Crystal	Case	Theory	Remark	Bond dissociation energy at 0 K [eV]
gas-phase dissociation BMe2(OH) → BMe2 + OH	-	ωB97M-V//ωB97X-D3(BJ)	not checked against measurements	6.43
the gas-phase dissociation ZnCl(OSiH3) → Zn(OSiH3) + Cl	-	CCSD(T)//ωB97X-D3(BJ)	not checked against measurements	4.52
the gas-phase dissociation iPrNH2 → (CH3)2CNH2 + H	parent molecule: isopropylamine	ωB97M-V//ωB97X-D3(BJ)	not checked against measurements	3.80
gas-phase dissociation CuCl(C2Me2) → CuCl + MeC≡CMe	C2Me2: 2-butyne	ωB97M-V//ωB97X-D3(BJ)	not checked against measurements	1.69
the gas-phase dissociation Ir(NMe2)3 → Ir(NMe2)2 + NMe2	-	B2GP-PLYP-D3(BJ)//ωB97X-D3(BJ)	not checked against measurements	3.15
the gas-phase dissociation AgCl(PH3) → Ag(PH3) + Cl	-	r2SCAN-D4//ωB97X-D3(BJ)	not checked against measurements	4.36
gas-phase dissociation IrMe(CO) → IrMe + CO	-	PBE0-D3(BJ)//ωB97X-D3(BJ)	not checked against measurements; includes a large, rough spin-orbit shift	2.44
the gas-phase dissociation GeCl3(NCO) → GeCl3 + NCO	-	PBE0-D3(BJ)//ωB97X-D3(BJ)	not checked against measurements	3.80
gas-phase dissociation Fe(iPr-amd) → Fe + iPr-amd	iPr-amd: N,N'-diisopropylacetamidinato	B2GP-PLYP-D3(BJ)//ωB97X-D3(BJ)	not checked against measurements; a ground state's spin is unsure	2.90
dissociation of TeF5 into TeF4 and F in the gas phase	-	PBE0-D3(BJ)//ωB97X-D3(BJ)	not checked against measurements	1.71
gas-phase dissociation SrMe → Sr + CH3	-	B2GP-PLYP-D3(BJ)//ωB97X-D3(BJ)	not checked against measurements	1.36
the gas-phase dissociation SiMe2(OEt)2 → SiMe2(OEt) + OEt	-	ωB97M-V//ωB97X-D3(BJ)	not checked against measurements; a structure keeps a stray imaginary mode	5.20